FeIrO₄ (space group No. 65) by r²SCAN -> average volume per atom 10.5 Å³/atom
Cu2CoI4 (space group I-42m) by r²SCAN+U+rVV10 -> calculated band gap 1.34 eV
ThP₂O₇ (space group No. 11) by r²SCAN+rVV10 -> E_f -2.98 eV per atom
CsCdP (space group P4/nmm) by r²SCAN+rVV10 -> bulk modulus 28 GPa
MoBr₃ (space group No. 193) by r²SCAN+U+rVV10 -> mass density 4.66 g/cc, E_compound − E_competing phases 30 meV atom⁻¹; vs experimental value: density = 4.89 g/cm³ (hexagonal, 298 K)
Ta6Fe2Ni (space group I4/mcm) by r²SCAN -> largest atomic magnetic moment 1.11 μB, μ_0M_s 0.00 T, absolute DOS spin polarization at EF 0.0 %, energetic preference for ferromagnetism over the lowest-lying alternative ordering -26 meV per magnetic atom
NbPb₇Se₂ (space group No. 156) by r²SCAN -> mass density 9.90 g/cc, E_compound − E_competing phases 14 meV atom⁻¹, cohesive energy of the solid 3.44 eV per atom, total DOS at the Fermi energy 0.48 per eV per atom
Na₂ZnSi (space group No. 63) by PBE -> mass density 2.51 g/cc, E_compound − E_competing phases -27 meV atom⁻¹, cohesive energy of the solid 2.01 eV per atom, total DOS at the Fermi energy 0.07 per eV per atom
Cs₂NiI₂Br₄ (space group No. 139) by HSE06 -> calculated band gap 1.23 eV
LiScBr4 (space group P2) by r²SCAN+rVV10 -> total magnetic moment per atom 0.00 μB/atom
KCu(NO₃)₂ (space group No. 148) by r²SCAN -> E_f -0.65 eV per atom
C2NS2 (space group P2/c) by r²SCAN+D4 -> mass density 1.97 g/cc, E_compound − E_competing phases 306 meV atom⁻¹
Ba₂Ag₃O₄Br₂ (space group No. 139) by r²SCAN -> total magnetic moment per atom 0.00 μB/atom
TcGa2Ge (space group Pmn21) by r²SCAN -> average volume per atom 18.0 Å³/atom
V₂Ru₃Ge₂ (space group No. 160) by PBE -> mass density 8.85 g/cc, E_compound − E_competing phases 23 meV atom⁻¹, cohesive energy of the solid 5.83 eV per atom, total DOS at the Fermi energy 0.12 per eV per atom
Ca4LaSbTe4 (space group Immm) by PBEsol -> mass density 4.86 g/cc